Calculated properties

According to DFT (r2SCAN), YIrAgAl5 (space group C2/m, #12) (+2% uniaxial strain along [010]) has a maximum distance from Ag to its first-shell neighbors of 2.766 angstrom and a mean ε_trans of -0.649 %.

According to DFT (r2SCAN), Ba2AgAuIn (space group Imm2) (+1.2% uniaxial strain along [010]) has a maximum distance from Ag to its first-shell neighbors of 2.972 angstrom and a mean ε_trans of -0.390 %.

According to r2SCAN+D3(BJ), AgSb2F12 (space group P-1, #2) (-0.8% biaxial strain in the (001) plane) has a maximum distance from Ag to its first-shell neighbors of 2.132 angstrom and a strain component in the direction normal to (001) of 0.651 %.

According to DFT (r2SCAN), Cu5AuAg2In6Sn2 (space group Fmm2, #42) has a maximum distance from Ag to its first-shell neighbors of 3.071 angstrom.

According to hybrid DFT (HSE06), ordered Cs0.5Rb0.5Ag3Te2 (space group C2/m, #12) (+0.8% uniaxial strain along [001]) has a maximum distance from Ag to its first-shell neighbors of 3.121 angstrom and a mean ε_trans of -0.309 %.

According to DFT (r2SCAN), Mo16AgAu (space group C2/m, #12) (+0.8% uniaxial strain along [100]) has a maximum distance from Ag to its first-shell neighbors of 3.210 angstrom and a mean ε_trans of -0.300 %.

According to hybrid DFT (HSE06), Mg2AgF5 (space group Cmcm, #63) (+1% biaxial strain in the (001) plane) has a maximum distance from Ag to its first-shell neighbors of 2.449 angstrom and a strain component in the direction normal to (001) of -0.822 %.

At the DFT (r2SCAN) level, Ag2CuAu9 (space group C2/m) (-0.75% biaxial strain in the (100) plane) shows a maximum distance from Ag to its first-shell neighbors of 2.921 angstrom and a strain component in the direction normal to (100) of 0.875 %.

At the r2SCAN+rVV10 level, AgCuSe6 (space group C2/m) (+2% biaxial strain in the (100) plane) shows a maximum distance from Ag to its first-shell neighbors of 2.627 angstrom and a strain component in the direction normal to (100) of -2.027 %.

At the DFT (r2SCAN) level, Ag2O3 (space group Fdd2, #43) (+1% biaxial strain in the (100) plane) shows a maximum distance from Ag to its first-shell neighbors of 2.047 angstrom and a strain component in the direction normal to (100) of -0.742 %.